Computed values

Ca2Nb2O7 [C2/m]
functional: r2SCAN
remark: doubtful
electron band mass: 2.55 m₀

BaSrCaFeSe6 [F-43m]
functional: r2SCAN
volume per atom: 27.5 Å³ per atom

Mg2ScSn [P4/mmm]
functional: WC
remark: without LO-TO splitting
maximum zone-center phonon frequency (no LO-TO splitting): 275 1/cm

BaMgCu2P2 [P-3m1]
functional: HSE12s
bulk elastic modulus: 74 GPa

Mo2RuCu [P4mm]
functional: r2SCAN
volume per atom: 14.2 Å³ per atom

MgTi2Zr [P4mm]
functional: PBEsol
computed band gap: 0.00 eV

Ca3PbF8 [Pm-3m]
functional: r2SCAN
crystal density: 4.591 g/cm3
mean nearest-neighbour (NN) spacing: 2.397 Å
lattice parameter a: 5.576 Å
average distance from Ca to its 8 nearest neighbors: 2.387 Å
average distance from Pb to its 8 nearest neighbors: 2.500 Å

TaPd [P4/mmm]
functional: EAM (force field)
remark: doubtful: it relaxed to a cell whose proportions differ from the given one's by over 8%
frequency of the lowest Γ-point optical mode (negative values denote imaginary frequencies): 83.21 1/cm

ordered CaZnSi0.5Ge0.5 [P-6m2]
functional: WC
remark: doubtful: it includes the strain energy of another functional's geometry
ΔHf: -0.51 eV per atom

WOF3 [Cmcm], +2.4% biaxial strain in the (100) plane
functional: rVV10
frequency of the lowest Γ-point optical mode (negative values denote imaginary frequencies): 96.58 1/cm

Cs2NaGaCl6 [Fm-3m]
functional: PBEsol
remark: doubtful
frequency of the lowest Γ-point optical mode (negative values denote imaginary frequencies): 47.11 1/cm

SrPdH6 [R-3m]
functional: PBEsol
remark: without LO-TO splitting
maximum zone-center phonon frequency (no LO-TO splitting): 1973 1/cm

Rh4Sn3Pb5 [P-43m], -1.2% uniaxial strain along [110]
functional: SevenNet-l3i5 (machine-learned potential)
frequency of the lowest Γ-point optical mode (negative values denote imaginary frequencies): 29.59 1/cm

TbCuP2 [I-4m2]
functional: PBEsol
ΔHf: -0.88 eV per atom

wurtzite BeSe [P63mc], +1.5% shear strain between [1-100] and [11-20]
functional: r2SCAN
energy difference ΔE with respect to the unstrained lattice: 0.682 meV per atom
shearing stress (τ): 0.847 GPa

Pb2Sn2HgTe5 [Cm]
functional: PET-MAD-S 1.6 (machine-learned potential)
G_Hill: 16.02 GPa
Young's modulus E in the Hill approximation: 40.64 GPa
νH: 0.269
longitudinal wave velocity of the polycrystalline aggregate: 2.640 km/s
aggregate shear-wave velocity VS: 1.485 km/s
Debye temperature from elastic constants: 151.7 K

Ca2CuAuZn4Sn2 [Amm2]
functional: PBEsol
longitudinal wave velocity of the polycrystalline aggregate: 3.698 km/s
aggregate shear-wave velocity VS: 1.684 km/s
Debye temperature from elastic constants: 207.5 K

CaAg2Ga [R-3m]
functional: r²SCAN+SOC
ΔHf: -0.25 eV per atom

AgCu2PS4 [Pmn21], +1.6% uniaxial strain along [010]
functional: BEEF-vdW
volume per atom: 19.5 Å³ per atom

YGaGe2 [P4/mmm]
functional: PBEsol+SOC
remark: doubtful
average band velocity magnitude at EF: 7.643 10⁵ m/s

Ga5AlP5As [P3m1]
functional: MN12-SX
computed minimum direct band gap: 2.039 eV

PdCuAsO [P4/nmm]
functional: r2SCAN
frequency of the lowest Γ-point optical mode (negative values denote imaginary frequencies): 30.72 1/cm

AlB3N4 [P-43m]
functional: r2SCAN
lattice parameter a: 3.823 Å
crystal density: 3.430 g/cm3
mean nearest-neighbour (NN) spacing: 1.639 Å
minimum first-shell distance around N: 1.620 Å
longest N bond length in the first coordination shell: 1.774 Å

BaCaBiBr [R-3m]
functional: LDA
remark: doubtful
directional harmonic mean hole mass ⟨1/mh*⟩⁻¹: 1.255 m₀